{"compound": "GaAlSe2", "system": "Bi substituting for Se (next to 3 Ga) in a sheet, 25% Bi", "method": "N12", "remark": "doubtful", "WF [eV]": 4.70}
{"compound": "trigonal CuZn6Zr2(10-10) surface", "space_group": "P-3m1", "system": "thickness t = 9.3 Å", "method": "r2SCAN", "WF [eV]": 3.82}
{"compound": "orthorhombic CuNbSn(010) surface", "space_group": "Pnma", "system": "thickness t = 7.8 Å", "method": "HSE06", "WF [eV]": 4.23}
{"compound": "trigonal GeNi3PdSi(11-20) surface", "space_group": "P3m1", "system": "thickness t = 7.9 Å", "method": "PBEsol", "WF [eV]": 5.01}
{"compound": "monoclinic AsAuTe(010) surface", "space_group": "Cm", "system": "thickness t = 8.0 Å", "method": "mBEEF", "WF [eV]": 4.77}
{"compound": "Hf2WIrO8", "space_group": "Cmm2", "system": "(100) surface, 10.2 Å film", "method": "r2SCAN-L", "WF [eV]": 5.12}
{"compound": "Rh2SrZn", "system": "slab cut parallel to the (11-20) plane, ca. 11 Å thick, in the ordered crystal's own setting, outermost Rh sites occupied by Ru", "method": "PBEsol", "WF [eV]": 3.95}
{"compound": "Ca2Pd2Ga", "space_group": "C2/c", "system": "(100) surface, 9.5 Å film", "method": "PBEsol", "WF [eV]": 3.20}
{"compound": "cubic AlIrPdZr(110) surface", "space_group": "F-43m", "system": "thickness t = 9.0 Å", "method": "HSE06", "WF [eV]": 4.10}
{"compound": "tetragonal Ag4Mg2Sr(100) surface", "space_group": "I4/mmm", "system": "thickness t = 10.7 Å", "method": "PBEsol", "WF [eV]": 3.99}
{"compound": "CaAg2Ga", "space_group": "Pnma", "system": "(100) surface, 11.6 Å film", "method": "r2SCAN+rVV10", "WF [eV]": 2.88}
{"compound": "MgYAuAg", "system": "(110) film, about 7 Å thick", "method": "TM", "WF [eV]": 3.51}
{"compound": "CaAg2GeSi", "space_group": "I4mm", "system": "(100) surface, 4.3 Å film", "method": "PBEsol", "WF [eV]": 3.73}
{"compound": "hexagonal Ca2Cu3Ga(10-10) surface", "space_group": "P63/mmc", "system": "thickness t = 13.8 Å", "method": "r2SCAN", "WF [eV]": 2.41}
{"compound": "AuMgY2", "system": "slab cut parallel to the (110) plane, thickness ≈ 8 Å", "method": "r2SCAN", "WF [eV]": 3.68}
{"compound": "hexagonal Ag2Ti(10-11) surface", "space_group": "P6/mmm", "system": "thickness t = 4.5 Å", "method": "r2SCAN", "WF [eV]": 4.17}
{"compound": "monoclinic B2FeNi(010) surface", "space_group": "P21/m", "system": "thickness t = 7.5 Å", "method": "PBEsol", "WF [eV]": 5.17}
{"compound": "monoclinic MnTe6Ti2", "space_group": "C2/m", "system": "two-dimensional (2D) nanosheet, 2 layers thick", "method": "LDA", "WF [eV]": 5.14}
{"compound": "tetragonal Fe4P2Sc(001) surface", "space_group": "P42/mnm", "system": "thickness t = 8.8 Å", "method": "r2SCAN", "remark": "doubtful", "WF [eV]": 4.24}
{"compound": "tetragonal Sc4Zr5(110) surface", "space_group": "I4/mmm", "system": "thickness t = 13.5 Å", "method": "LDA", "WF [eV]": 2.65}
{"compound": "tetragonal BiYZr(100) surface", "space_group": "P4/nmm", "system": "thickness t = 8.6 Å", "method": "N12", "WF [eV]": 3.34}
{"compound": "tetragonal AlCu2Ni(100) surface", "space_group": "I-4m2", "system": "thickness t = 9.1 Å", "method": "HSE06", "WF [eV]": 4.44}
{"compound": "trigonal Al3CoRu2(11-20) surface", "space_group": "P-3m1", "system": "thickness t = 10.4 Å", "method": "SOGGA", "WF [eV]": 4.76}
{"compound": "monoclinic Nb4Pt(100) surface", "space_group": "C2/m", "system": "thickness t = 19.9 Å", "method": "PBEsol", "WF [eV]": 3.69}
{"compound": "tetragonal AlCu2(001) surface", "space_group": "I41/amd", "system": "thickness t = 5.6 Å", "method": "r2SCAN", "WF [eV]": 4.41}
{"compound": "Ga2PtY2", "system": "slab cut parallel to the (010) plane, ca. 8 Å thick, in the ordered crystal's own setting, outermost Ga sites occupied by Pb", "method": "HISS", "WF [eV]": 3.93}
{"compound": "rhombohedral Ba2GeNi(11-20) surface", "space_group": "R3m", "system": "thickness t = 6.4 Å", "method": "r2SCAN", "WF [eV]": 2.42}
{"compound": "Ca2Cu2Ga", "space_group": "Immm", "system": "(100) surface, 8.5 Å film", "method": "mBEEF", "WF [eV]": 3.18}
{"compound": "tetragonal SbScY(100) surface", "space_group": "P4/nmm", "system": "thickness t = 10.7 Å", "method": "PBEsol", "WF [eV]": 3.54}
{"compound": "tetragonal Hf4N4Sc(001) surface", "space_group": "I4/m", "system": "thickness t = 4.5 Å", "method": "PBEsol", "WF [eV]": 2.59}
{"compound": "NbV2W3Mo6", "space_group": "Cmmm", "system": "(010) surface, 14.0 Å film", "method": "PBEsol", "WF [eV]": 4.22}
{"compound": "Ta2CN", "space_group": "Cmc21", "system": "(110) surface, 8.2 Å film", "method": "r2SCAN", "WF [eV]": 2.93}